| compound | symmetry | method | bulk modulus [GPa] |
|---|---|---|---|
| tetragonal CuAg7 | I4/mmm, no. 139 | HSE06 | 91 |